Relaxed structures from a DFT study of these cases:
- rock-salt MgO with 6 Be for Mg in 16 formula units; one quasi-random cell, stress-free
- wurtzite MgO with 6 Be for Mg in 16 formula units; one quasi-random cell, stress-free
- wurtzite BeO; stress-free

They can include metastable forms, forms that only their symmetry keeps from distorting, and reference structures, such as a clean host or a free molecule. Many lattices were held, and may come from another functional. Learned potentials proposed many of the starting structures, and made any amorphous part.

A crystal, started in the rock salt structure (6 Be, 10 Mg and 16 O atoms), loosely relaxed in PBEsol with the lattice free:
32
Lattice="4.0317 4.4516 4.3486 3.9677 4.4418 -4.2746 -4.0023 4.4123 -4.3388" pbc="T T T"
Mg 1.957 8.531 -6.254
Be -0.955 4.909 -4.724
Be 3.67 8.125 -4.598
Mg -3.802 4.626 -4.257
O 2.136 4.652 -4.266
O -0.531 6.374 -4.298
Mg 1.495 6.463 -4.308
O 2.11 8.343 -4.15
O 3.933 11.338 -4.214
O -1.937 4.153 -3.906
Be 1.933 8.316 -2.5
Mg 3.72 10.85 -2.271
Mg 1.862 4.42 -2.121
O 1.885 6.641 -2.12
Mg 3.972 6.812 -2.076
O 5.998 7.1 -2.036
O 0.441 9.018 -2.042
O 5.716 10.953 -2.003
O 3.974 4.632 -1.918
Mg -0.093 6.456 -1.876
O 3.386 8.85 -1.837
O -0.072 4.495 -1.62
Be 3.711 4.833 -0.392
Mg 5.964 7.157 -0.013
O 4.091 6.279 0.136
O 0.449 2.407 0.22
O 2.311 4.405 0.17
Mg 1.945 6.649 0.191
Be 2.053 2.781 0.505
Be 4.667 6.013 1.653
O 5.838 6.914 1.944
Mg 2.352 4.645 2.26

A crystal, started in the rock salt structure (6 Be, 10 Mg and 16 O atoms), loosely relaxed in PBEsol with the lattice free:
32
Lattice="4.504 4.3709 4.0385 4.4485 4.2263 -3.8396 -4.4171 4.14 -3.8948" pbc="T T T"
Mg 0.026 6.508 -5.803
O 1.997 6.499 -5.816
Mg 2.139 8.515 -5.657
Be -1.76 5.645 -4.347
O -0.222 5.833 -3.931
Mg 2.399 6.392 -3.927
O 1.97 4.294 -3.844
O 4.266 10.666 -3.79
Be 0.428 4.445 -3.479
O 1.978 8.577 -3.49
O 4.323 8.544 -2.173
O 4.487 4.359 -2.073
O 0.003 4.204 -1.951
Mg -0.231 6.393 -1.989
Mg 4.628 6.432 -2.029
Be 2.713 8.143 -2.02
O 6.623 6.399 -1.865
O 2.487 6.515 -1.945
Mg 2.52 4.482 -1.769
O 2.177 2.454 -1.662
Be 0.612 2.849 -1.318
O 2.233 8.55 -0.337
O -0.076 2.072 -0.222
Mg 0.212 8.593 -0.145
O 1.859 4.715 0.039
O 4.596 6.362 0.143
Mg 2.613 6.59 0.152
Mg 6.632 6.562 0.234
Be 0.36 4.955 0.288
Be 4.894 4.927 0.726
O 4.148 4.213 1.841
Mg 2.165 4.338 1.932

A crystal, started in the rock salt structure (6 Be, 10 Mg and 16 O atoms), relaxed in r2SCAN+rVV10 with the lattice free:
32
Lattice="4.2845 4.4664 4.0014 4.1746 4.4594 -3.8829 -4.3051 4.4804 -3.992" pbc="T T T"
Mg -0.28 7.049 -5.67
O 2.004 10.93 -5.748
Be 0.425 4.795 -4.07
O 0.308 6.356 -4.025
Mg 2.2 6.889 -3.965
O 4.151 6.582 -3.886
Mg 2.062 11.144 -3.707
O 4.024 10.826 -3.601
O 2.125 8.91 -3.269
Be 4.063 9.275 -3.214
Be 0.55 9.31 -3.107
O -0.119 4.336 -2.548
Mg -2.222 4.565 -2.446
O -0.292 8.52 -2.164
O -1.955 2.537 -2.087
O 4.196 4.464 -2.056
Mg -0.152 6.526 -2.137
Mg 2.082 4.538 -2.015
O 2.165 6.552 -1.883
Mg 4.262 6.426 -1.782
O 2.051 2.573 -1.725
Be 2.469 8.349 -1.685
O 4.143 8.629 -1.657
Be 1.196 2.852 -0.505
O 1.817 8.576 -0.321
O 1.38 4.378 0.035
O 6.327 8.804 -0.037
Mg 1.81 6.552 0.061
O 4.365 6.256 0.352
Be 3.808 7.265 1.44
Mg 2.083 4 1.878
Mg 4.229 4.606 3.737

A crystal, started in the rock salt structure (6 Be, 10 Mg and 16 O atoms), relaxed in LDA with the lattice free:
32
Lattice="4.2173 4.4291 3.9881 4.1143 4.4317 -3.8863 -4.2476 4.4622 -3.9896" pbc="T T T"
O 1.976 10.875 -5.753
Mg -0.289 7.008 -5.677
Be 0.398 4.765 -4.087
O 0.281 6.324 -4.03
Mg 2.165 6.829 -3.975
O 4.093 6.531 -3.867
Mg 2.022 11.117 -3.738
O 3.954 10.768 -3.603
O 2.13 8.849 -3.279
Be 3.929 9.211 -3.228
Be 0.561 9.259 -3.124
O -0.109 4.319 -2.555
Mg -2.185 4.539 -2.44
O -0.275 8.48 -2.17
O -1.916 2.517 -2.075
O 4.128 4.433 -2.059
Mg -0.14 6.498 -2.14
Mg 2.029 4.517 -2.026
O 2.114 6.523 -1.889
Mg 4.201 6.383 -1.791
O 1.984 2.558 -1.749
Be 2.426 8.26 -1.687
O 4.078 8.57 -1.657
Be 1.174 2.844 -0.5
O 1.797 8.504 -0.317
O 6.23 8.757 -0.06
O 1.337 4.354 0.023
Mg 1.792 6.492 0.065
O 4.293 6.206 0.326
Be 3.777 7.207 1.442
Mg 2.046 3.99 1.859
Mg 4.171 4.562 3.729

A crystal, started in the rock salt structure (6 Be, 10 Mg and 16 O atoms), loosely relaxed in PBEsol with the lattice free:
32
Lattice="4.3073 4.1126 4.1912 4.3719 3.9624 -4.1061 -4.3596 4.0147 -4.0428" pbc="T T T"
Be 0.279 7.853 -4.646
O 1.778 8.068 -4.377
Mg 2.269 9.948 -4.167
Mg 2.088 6.138 -4.102
O -0.307 6.467 -4.078
O 4.226 10.185 -4.08
O 4.07 6.189 -4.031
Mg -2.019 4.025 -2.189
O 0.02 4.013 -2.13
Mg 2.109 4.026 -2.103
O 4.129 4.082 -2.083
O 2.025 9.787 -2.088
Mg 4.204 10.087 -2.069
O 2.065 6.061 -2.006
Mg 4.129 6.183 -2.03
Mg 0.053 6.257 -2.003
O 6.18 10.114 -2.018
Mg 6.426 8.194 -1.935
O 4.11 8.151 -1.393
Be 2.556 8.508 -1.241
Be 0.296 3.428 -0.634
Mg -0.002 0.214 -0.079
O 1.752 3.886 -0.072
Mg 1.952 6.089 0.047
O 4.365 6.081 0.133
Be 4.65 7.691 0.143
O 6.26 8.056 0.092
O 1.937 8.154 0.088
Be 2.534 2.579 0.404
Be 4.844 5.39 1.5
O 2.162 2.177 1.898
O 4.067 4.26 2.131

A crystal, started in the rock salt structure (6 Be, 10 Mg and 16 O atoms), loosely relaxed in PBEsol with the lattice free:
32
Lattice="4.2776 3.9778 4.5093 4.1962 4.0678 -4.5184 -4.358 4.1481 -4.601" pbc="T T T"
Mg 1.716 8.105 -6.717
O -0.158 7.65 -6.28
Be -0.472 7.045 -4.859
Be 3.745 7.637 -4.927
O 2.248 8.068 -4.51
O -2.534 4.534 -4.268
O 0.214 5.783 -4.265
O 4.186 6.318 -4.167
Mg 2.148 6.067 -4.015
Be 1.419 8.683 -3.205
Be -0.34 2.838 -3.057
Mg 3.964 9.995 -2.884
O 0.158 8.049 -2.589
Mg 0 5.958 -2.252
O 6.209 5.986 -2.156
O 4.573 8.356 -2.18
Mg 4.164 6.432 -2.081
O 2.231 5.795 -2.037
O 0.003 3.893 -1.888
Mg 2.104 3.766 -1.776
Be 4.839 8.417 -0.602
O 6.557 8.338 -0.468
O -0.025 6.364 -0.27
Mg 6.426 6.378 -0.221
Mg 2.061 6.656 -0.24
O 4.318 6.904 -0.07
O 2.411 3.254 0.127
Be 1.714 1.912 0.679
O 6.291 5.967 1.72
O 2.503 6.202 1.662
Mg 2.391 4.221 1.925
Mg 4.352 4.31 3.992

A crystal, started in the rock salt structure (6 Be, 10 Mg and 16 O atoms), loosely relaxed in PBEsol with the lattice free:
32
Lattice="4.2679 4.4959 4.0292 4.1654 4.5105 -3.9415 -4.3064 4.5492 -4.044" pbc="T T T"
O 2.094 11.123 -5.841
Mg -0.258 7.239 -5.731
Be 0.501 4.917 -4.169
O 0.395 6.496 -4.126
Mg 2.288 7.039 -4.054
Mg 2.133 11.387 -3.799
O 4.063 11.008 -3.591
O 2.235 9.056 -3.302
Be 4.043 9.44 -3.235
Be 0.658 9.499 -3.154
O -0.025 4.478 -2.636
Mg -2.133 4.689 -2.496
Mg -0.064 6.691 -2.235
O -0.212 8.692 -2.231
O -1.819 2.661 -2.12
O 4.257 4.58 -2.096
Mg 2.118 4.675 -2.072
O 2.205 6.693 -1.91
O 2.062 2.704 -1.762
Mg 4.336 6.544 -1.812
Be 2.529 8.443 -1.709
O 4.201 8.752 -1.669
Be 1.227 2.986 -0.514
O 1.869 8.706 -0.343
O 6.396 8.957 -0.092
O 0.059 2.196 0.037
O 1.398 4.498 0.033
Mg 1.845 6.677 0.07
O 4.463 6.368 0.325
Be 3.918 7.415 1.399
Mg 2.149 4.093 1.865
Mg 4.296 4.714 3.754

A crystal, started in the rock salt structure (6 Be, 10 Mg and 16 O atoms), loosely relaxed in PBEsol with the lattice free:
32
Lattice="4.397 3.9419 4.4871 4.4075 3.8057 -4.36 -4.4552 3.8631 -4.3494" pbc="T T T"
Be 0.246 7.663 -4.806
O 1.805 7.689 -4.689
O -2.267 4.404 -4.223
Mg 2.451 9.415 -4.189
O -0.215 6.279 -4.081
Mg 1.91 5.856 -4.015
O 3.893 5.911 -3.959
Be -1.825 6.026 -3.781
Mg 2.062 3.538 -2.151
Mg -2.047 3.884 -2.227
O 2.49 9.422 -2.21
Mg 4.45 9.711 -2.246
O -0.063 3.214 -2.059
O 4.272 3.879 -2.063
O -2.006 5.915 -2.112
O 1.93 5.637 -1.992
Mg 3.951 5.855 -2.026
Mg 0.031 6.3 -2.001
Mg 6.522 7.741 -1.738
O 4.261 7.75 -1.369
Be 2.767 8.383 -1.147
Be 0.288 2.991 -0.514
O 1.747 3.422 -0.072
Mg 1.925 5.452 0.006
Be 4.708 7.146 0.047
Mg 0.161 0.291 0.066
O 0.002 6.054 0.075
O 4.1 5.65 0.172
O 6.208 7.588 0.276
Be 3.842 5.665 1.877
O 2.042 5.801 1.997
O 4.095 4.33 2.627

A crystal, started in the rock salt structure (6 Be, 10 Mg and 16 O atoms), relaxed in r2SCAN+rVV10 with the lattice free:
32
Lattice="4.4204 3.9094 4.1255 4.3556 4.4325 -4.5822 -4.3605 4.3725 -4.6471" pbc="T T T"
O 1.923 8.973 -5.619
Mg 2.264 7.208 -5.084
O -0.146 7.398 -5.133
Mg 4.403 11.904 -4.595
O 4.317 9.932 -4.285
Mg 2.102 10.197 -4.174
Mg 4.43 6.809 -3.252
Mg 0.06 6.865 -3.224
O 2.162 6.982 -3.087
Mg -1.937 4.913 -2.842
Mg 2.142 4.963 -2.675
O 4.35 4.958 -2.615
O 0.038 5.028 -2.481
Mg 4.341 9.793 -2.311
O 6.327 9.874 -2.318
O 2.169 9.773 -2.144
Be 1.924 8.071 -1.874
Mg 6.515 8.074 -1.776
O 0.196 8.299 -1.837
O 4.501 7.945 -1.69
Be 0.51 1.559 -1.343
Be 4.692 4.621 -1.04
O 1.952 4.249 -0.881
Be 0.318 4.416 -0.942
O -0.124 2.748 -0.607
Be 3.915 7.209 -0.508
Be 2.594 2.929 -0.356
O 2.294 7.544 -0.303
O 6.812 7.634 0.028
O 4.292 5.832 0.091
Mg 2.306 5.618 0.427
O 2.274 2.438 1.189

A crystal, started in the rock salt structure (6 Be, 10 Mg and 16 O atoms), relaxed in LDA with the lattice free:
32
Lattice="4.3681 3.8775 4.0908 4.3124 4.4096 -4.5652 -4.3144 4.3566 -4.6208" pbc="T T T"
O 1.906 8.931 -5.592
Mg 2.228 7.173 -5.061
O -0.14 7.368 -5.118
Mg 4.369 11.836 -4.589
O 4.274 9.873 -4.285
Mg 2.08 10.146 -4.158
Mg 0.051 6.824 -3.22
Mg 4.378 6.775 -3.245
O 2.142 6.948 -3.075
Mg -1.941 4.892 -2.827
Mg 2.124 4.941 -2.669
O 4.314 4.933 -2.605
O 0.03 4.989 -2.488
Mg 4.297 9.736 -2.32
O 6.266 9.812 -2.328
O 2.148 9.733 -2.126
Be 1.907 8.029 -1.865
Mg 6.454 8.022 -1.788
O 0.195 8.253 -1.841
O 4.449 7.904 -1.686
Be 0.49 1.557 -1.356
Be 4.635 4.589 -1.033
O 1.928 4.213 -0.897
Be 0.302 4.379 -0.95
O -0.128 2.742 -0.609
Be 3.882 7.186 -0.484
Be 2.549 2.877 -0.388
O 2.262 7.497 -0.312
O 6.743 7.586 0.009
O 4.253 5.795 0.094
Mg 2.277 5.571 0.407
O 2.244 2.42 1.167

A crystal, started in the rock salt structure (6 Be, 10 Mg and 16 O atoms), loosely relaxed in PBEsol with the lattice free:
32
Lattice="4.1924 3.8794 4.3862 4.2492 3.8143 -4.3777 -4.3167 3.9381 -4.3207" pbc="T T T"
O 2.118 9.764 -6.217
Be -1.546 5.234 -4.888
Be 0.067 7.444 -4.707
O -0.214 5.923 -4.287
O 4.152 9.893 -4.318
O 1.505 7.842 -4.186
Mg 2.148 9.702 -4.231
O -2.33 4.192 -4.137
Mg 2.042 5.931 -4.15
O 2.044 3.927 -4.043
O 4 6.028 -4.013
Be 1.42 7.946 -2.494
Mg 4.287 9.609 -2.362
O -2.081 2.074 -2.27
Mg -2.206 4.049 -2.164
Mg 2.105 3.705 -2.056
O 1.869 6.265 -2.104
O 2.258 9.396 -2.063
Mg -0.125 5.831 -2.027
Mg 4.182 5.944 -2.043
O -0.001 3.644 -1.868
O 4.165 3.868 -1.926
O 4.547 7.819 -1.719
Be 0.44 3.368 -0.351
Be 4.76 7.551 -0.225
Mg 0.014 0.304 -0.093
O 1.88 3.969 -0.077
Mg 1.983 6.085 -0.078
O 4.097 6.17 0.205
Be 3.764 5.982 1.813
Mg 2.169 3.897 1.906
O 4.17 4.31 2.244

A crystal, started in the rock salt structure (6 Be, 10 Mg and 16 O atoms), relaxed in PBEsol with the lattice free:
32
Lattice="4.4675 3.9178 4.1332 4.404 4.4488 -4.5992 -4.4024 4.384 -4.6626" pbc="T T T"
O 1.859 8.932 -5.705
Mg 2.236 7.168 -5.158
O -0.235 7.368 -5.209
Mg 4.374 11.87 -4.666
O 4.275 9.891 -4.356
Mg 2.056 10.157 -4.248
Mg -0.005 6.837 -3.292
Mg 4.407 6.759 -3.321
O 2.114 6.95 -3.154
Mg -2.003 4.862 -2.904
Mg 2.092 4.919 -2.733
O 4.303 4.908 -2.673
O -0.027 4.992 -2.534
Mg 4.322 9.763 -2.379
O 6.317 9.834 -2.381
O 2.128 9.755 -2.187
Be 1.88 8.032 -1.925
O 0.16 8.265 -1.887
O 4.473 7.906 -1.756
Mg 6.488 8.024 -1.838
Be 0.458 1.508 -1.393
Be 4.658 4.563 -1.101
Be 0.252 4.37 -0.991
O 1.888 4.196 -0.934
O -0.195 2.702 -0.664
Be 3.883 7.161 -0.571
Be 2.533 2.852 -0.428
O 2.266 7.495 -0.361
O 4.272 5.78 0.035
O 6.814 7.592 -0.032
Mg 2.285 5.556 0.379
O 2.225 2.378 1.137

A crystal, started in the wurtzite structure (6 Be, 10 Mg and 16 O atoms), loosely relaxed in PBEsol with the lattice free:
32
Lattice="6.3371 -0.0905 -0.0591 -0.1152 5.358 4.6729 0.0417 -5.3898 4.717" pbc="T T T"
Mg 3.121 -1.865 1.812
Mg 0.075 -1.695 1.939
Be 1.59 0.797 2.108
Mg 4.684 0.708 2.347
O 1.644 -0.763 2.533
O 0.16 1.649 2.475
O 4.756 -1.194 2.584
O 2.937 1.585 2.601
Be 4.74 4.441 4.231
Be 3.196 1.653 4.263
Mg 3.171 -3.78 4.548
Mg 4.737 -1.164 4.525
Mg 1.652 -0.998 4.49
O 4.644 0.851 4.592
Mg 0.151 1.783 4.567
O 3.439 3.376 4.563
O -0.044 3.827 4.573
O 4.948 -4.698 4.974
O 1.903 0.913 4.969
O 1.417 -4.559 5.105
O 0.036 -2.082 5.054
Be 6.348 -3.793 5.217
O 3.139 -1.964 5.181
Be 1.645 0.982 6.625
O 0.187 1.757 6.645
Mg 4.696 0.965 6.667
Mg 0.022 -1.764 7.023
Mg 3.068 -1.81 7.17
O 4.756 -0.848 7.311
O 2.966 1.701 7.262
O 1.518 -0.546 7.385
Be 1.041 -0.442 8.877
